We ran vdW-DF2 on Ga2Ni4Y2Sr (C2/m) and found that its average DOS within approximately ±0.2 eV of the Fermi level is 0.624 states/eV per atom.

We ran HSEsol on a (10-10)-oriented La2GdO3 surface (P-3m1) (12.2-Å-thick slab) and found that its average DOS within approximately ±0.2 eV of the Fermi level is 0.329 states/eV per atom and its near-EF spin polarization is -4.09 %.

When Sc4AsS3 (I4/mmm) is calculated with HSE, the average DOS within approximately ±0.2 eV of the Fermi level is 0.396 states/eV per atom.

We ran r²SCAN+rVV10 on a (001)-oriented Sn6Ni4Y surface (I-42m) (4.6-Å-thick slab) and found that its average DOS within approximately ±0.2 eV of the Fermi level is 0.868 states/eV per atom.